We ran LAK on tetragonal lithium metagallate (LiGaO2) [#123] (+1.6% [001] uniaxial strain) and found that its conduction-band effective mass is 0.21 m_e.
We ran LDA on tetragonal Cu2AlGaS4 (copper aluminum gallium sulfide) [#82] (under biaxial strain of -3% in the (001) plane) and found that its conduction-band effective mass is 0.16 m_e.
When ZnSnO3 [R3c] (-3.6% biaxial strain in the (0001) plane) is calculated with PW91, the conduction-band effective mass is 0.20 m_e.
When MoCrO6 [Amm2] is calculated with r2SCAN+rVV10, the conduction-band effective mass is 0.90 m_e.
We ran PBEsol on monoclinic Ga4Al2PAs5 [#8] (under biaxial strain of -1.5% in the (100) plane) and found that its conduction-band effective mass is 0.11 m_e.
When orthorhombic GaB3N2P2 [#25] is calculated with GLLB-SC, the conduction-band effective mass is 0.52 m_e.
We ran LDA on Sc2In2GaN5 [Imm2] and found that its conduction-band effective mass is 0.17 m_e.
When MgSn5O6 [Pm] (at 2.5 GPa) is calculated with TPSS, the conduction-band effective mass is 0.46 m_e.
We ran PBEsol on trigonal AlBN2 [#156] (under biaxial strain of +1% in the (0001) plane) and found that its conduction-band effective mass is 0.49 m_e.
We ran LAK on tetragonal KLaSn2O6 (potassium lanthanum tin oxide) [#123] and found that its conduction-band effective mass is 0.27 m_e.
When cubic Rb2KBiF6 (rubidium potassium bismuth fluoride) [#225] is calculated with PBE, the conduction-band effective mass is 2.54 m_e.
We ran PBEsol on tetragonal HfZr2TiO8 (hafnium zirconium titanium oxide) [#121] (+1% [110] uniaxial strain) (remark: doubtful) and found that its conduction-band effective mass is 2.89 m_e.
We ran PBEsol on trigonal lithium strontium orthosilicate (Li2SrSiO4) [#152] (shear strain of +1.12% between the [11-20] and [1-100] directions) and found that its conduction-band effective mass is 0.60 m_e.
When AlB5N6 [R32] (-1% biaxial strain in the (0001) plane) is calculated with LDA (remark: doubtful), the conduction-band effective mass is 1.01 m_e.
We ran PBE on orthorhombic Na5LiS6 (sodium lithium sulfide) [#38] (under biaxial strain of -2.25% in the (001) plane) and found that its conduction-band effective mass is 0.34 m_e.
When tetragonal Na3V6N11 (sodium vanadium nitride) [#100] is calculated with PBEsol, the conduction-band effective mass is 1.41 m_e.